Calculated properties

According to ωB97M-V/SMD//B3LYP-D4, hydrolytic cleavage of the germanium–oxygen bond of the GeO2 model compound Ge(OH)3-OGeH3 by H3O⁺ in aqueous acid (3 additional explicit water molecules, 1 M etchant, associative mechanism) (remark: this method missed its lab check; probably too high, as the hydronium must stay beside the bond) has a gas-phase electronic contribution to the activation free energy at 25 °C of -20.7 kJ/mol, a continuum solvation correction ΔΔG_solv to the free-energy barrier at 25 °C of 0.4 kJ/mol, a vibrational zero-point term in the activation Gibbs energy at T = 25 °C of 9.6 kJ/mol, a ΔH_therm contribution to ΔG‡(25 °C) of -7.4 kJ/mol and a −TΔS‡ at 25 °C of 72.1 kJ/mol. According to r2SCAN+rVV10, a shorted capacitor of monoclinic (P21/c) Hf0.5Zr0.5O2 (001) between Si-ended CoSi2(001) electrodes (8 cation planes thick, ordered alloy, clamped to the polar phase's lattice, twofold axis a along the polar phase's long axis, fluorite-type CoSi2 strained to fit the film, abrupt single-domain model, at the wider of its two interfaces) (remark: not checked against measurements; the electrode is strained by up to 5.1%) has a surface density of contacts between the film's O and the electrode's Si of 7.6 per nm², a smallest interatomic separation between film-side O and electrode-side Si of 1.71 Å, an average contact length d_avg from oxygen in the film to silicon in the electrode of 1.73 Å, a surface density of contacts between the film's Hf and the electrode's Si of 15.1 per nm², a smallest interatomic separation between film-side Hf and electrode-side Si of 2.99 Å and an average contact length d_avg from hafnium in the film to silicon in the electrode of 3.09 Å. At the ωB97M-V//PBE0-D3(BJ) level, the gas-phase reaction CH3CH2CH2CH3 → CH3CH2CH2 + CH3 (remark: not checked against measurements) shows an enthalpy of reaction at 298 K of 374.6 kJ/mol. At the r2SCAN+rVV10 level, the reaction [C11H19O2]* + Hf(NMe2)4 → NMe2* + [C11H19O2]Hf(NMe2)3 (Hf(NMe2)4 = tetrakis(dimethylamido)hafnium) at a full inhibitor layer of 2,2,6,6-tetramethyl-3,5-heptanedione (enol) (bound by Hthd + OH* → C11H19O2* + H2O; 1.4 per nm²) on amorphous SiO2 surface bearing 4.1 OH groups per nm² (1.45 nm² supercell) (remark: one patch of a glass that a learned potential made; the reference layer relaxed to a lower form; the slab has a lower form) shows a Bader charge on the reacting Si atom in the transition state of 3.30 e, a Bader charge on the reacting O atom in the transition state of -1.46 e, a Bader charge on the reacting Hf atom in the transition state of 2.50 e and a Bader charge on the reacting N atom in the transition state of -1.19 e. At the PBEsol level, polar orthorhombic (Pca21) ZrO2 with Y on 6.25% of the cation sites, Gd on 6.25% of the cation sites and compensating vacancies on 3.12% of the O sites (stress-free, one quasi-random Zr28Y2Gd2O62 cell, single domain, axis 1 the long one and 3 along the polarization as counted from fluorite) (remark: not checked against measurements; a more distorted form of the stress-free polar phase is lower) shows an e33 of -0.95 C m⁻², an e31 of -0.14 C m⁻², an e32 of -1.08 C m⁻², an e15 of 0.03 C m⁻² and an e24 of 0.84 C m⁻². At the r2SCAN+rVV10 with HSE06 band edges level, Sb on W's site in 2H-WSe2 in P63/mmc (remark: this method missed its lab check) shows an acceptor level (0/-1) above Ev of 0.55 eV and an acceptor level (0/-1) below Ec of 0.95 eV. At the r2SCAN-D4//ωB97X-D3(BJ) level, the gas-phase dissociative ionization e⁻ + dmap → CH2NMe2 + MeCHO⁺ + 2 e⁻ (parent molecule: 1-dimethylamino-2-propoxyl radical) (remark: not checked against measurements) shows an Eth (thermochemical, 0 K) of 10.04 eV. According to HSE06, a Tc-on-Mg substitution (Tc_Mg) in rock salt magnesia (most stable geometry for each charge state) (remark: not checked against measurements) has a ΔV_rel (q = +2, EF = EV) of 5.1 Å³ and a relaxation volume in charge state +2 with the Fermi level at the conduction band minimum of 25.8 Å³. According to LC-ωPBE-D3(BJ)/SMD//B3LYP-D4, Si-N bond breaking by H2O (aqueous, Si3N4 cluster model Si(NH2)2F-NH2) (3 additional explicit water molecules, pure water, associative mechanism) (remark: this method missed its lab check) has a free energy of the pre-reaction complex with respect to the isolated reactants at 25 °C of 16.5 kJ/mol, a G(TS1) − G(separated reactants) for Si–O formation at 25 °C of 45.0 kJ/mol, a relative Gibbs energy of intermediate 1 (adduct, 25 °C, separated reactants = 0) of 42.7 kJ/mol, a ΔG(TS2, 3 H transfers) vs. separated reactants at 25 °C of 60.6 kJ/mol, a ΔG(IM2) relative to isolated reactants (adduct, T = 25 °C) of -28.2 kJ/mol and a Gibbs free energy of TS3 (Si-N bond cleavage) relative to the separated reactants at 25 °C of 2.3 kJ/mol. According to scalar-relativistic CCSD(T), an isolated pair of neutral N and Na atoms (lowest electronic state found, head-on collision, by centre-of-mass energy) (remark: not checked against measurements) has a distance of closest approach r0 at E = 1000 eV of 0.2772 Å and a distance of closest approach r0 at E = 3000 eV of 0.1524 Å. According to ωB97M-V//r2SCAN+rVV10, Hf(NEtMe)4 adsorbed on Si(100)-(2×1), with one OH and one H on each dimer, and every OH on the same side of the row (coverage 0.42 per nm², reacted: HfC12H33N4 (with H from the surface, on O)) (remark: not checked against measurements; other products may be lower) has an energy of reactive adsorption from the gas phase, negative for exothermic adsorption of -2.63 eV. At the transition-state theory with Eckart tunneling on PBE0-D3(BJ)//ωB97X-D3(BJ) level, the gas-phase reaction HCl + cyclo[CH2SiH2CH2SiH2] → CH3SiH2CH2SiH2Cl (second reactant: a molecular model of a carbosilane ring of two Si; surface modeled: a low-k organosilicate) (remark: not checked against measurements) shows a decadic logarithm of the reaction rate constant in cm³ per molecule per second at 100 °C in the high-pressure limit of -26.7, a decadic logarithm of the reaction rate constant in cm³ per molecule per second at 200 °C in the high-pressure limit of -23.7, a decadic logarithm of the reaction rate constant in cm³ per molecule per second at 300 °C in the high-pressure limit of -21.7 and a decadic logarithm of the reaction rate constant in cm³ per molecule per second at 400 °C in the high-pressure limit of -20.3.